Simulation summary

Within r²SCAN+rVV10, Sc2Se2Te (R-3m) is found to have a lowest zone-center optical phonon frequency (negative if imaginary) of 63.96 cm-1.

Within HSE06, ScRuGa (No. 63) is found to have a lowest zone-center optical phonon frequency (negative if imaginary) of 126.5 cm-1.

AsCl₂Br (No. 1) was studied in HSE06+D3(BJ), where its lowest zone-center optical phonon frequency (negative if imaginary) equals 47.49 cm-1.

Within PBEsol, Ga₄AlP₃As₂ (No. 160) (+3% biaxial strain in the (10-10) plane) is found to have a lowest zone-center optical phonon frequency (negative if imaginary) of 45.96 cm-1.

Within PBEsol, ZrSi5C6 (R3) (on the lattice of TiSi5C6) is found to have a lowest zone-center optical phonon frequency (negative if imaginary) of 140.8 cm-1, a mean electronic dielectric constant ε∞ of 9.288, an orientationally averaged refractive index in the long-wavelength limit of 3.048 and a signed birefringence (nε − nω) of 0.051.

1T-PtSe₂ (+2.25% shear strain between [11-20] and [0001]) was studied in rVV10, where its lowest zone-center optical phonon frequency (negative if imaginary) equals 151.2 cm-1.

Within PBEsol, In₄GaAsSb₄ (No. 44) (+1.2% biaxial strain in the (001) plane) is found to have a lowest zone-center optical phonon frequency (negative if imaginary) of 33.69 cm-1.

AgSnGaF₆ (No. 149) (-3% biaxial strain in the (11-20) plane, other dimensions held) was studied in PBEsol, where its lowest zone-center optical phonon frequency (negative if imaginary) equals -69.68 cm-1, its mean electronic dielectric constant ε∞ equals 3.285 and its orientationally averaged refractive index in the long-wavelength limit equals 1.812.